| Crystal | Space group | Theory | Computed electronic band gap [eV] |
|---|---|---|---|
| CsSn₁₅Te₁₅I | P1, no. 1 | HSE | 0.60 |